At the DFT (r2SCAN) level, Tl₂BaTe₂O₈ [#166] shows a total magnetic moment per atom of 0.00 μB/atom.
According to DFT (r2SCAN), GeIr₂O₆ [#136] has a maximum local moment m_max of 0.19 Bohr magnetons, a net magnetization of 0.00 T and a ferromagnetic stabilization energy relative to the lowest competing magnetic order of -9 meV per magnetic atom.
According to DFT (r2SCAN), Mn3SiB [Pm-3m] has a ρ of 5.26 g cm⁻³, an atomisation energy per atom of 4.14 eV per atom and a total DOS at the Fermi energy of 0.481 per eV per atom.
According to r2SCAN+U+rVV10, CoAl₃O₄F₄ [#25] has a bulk modulus K of 84 GPa.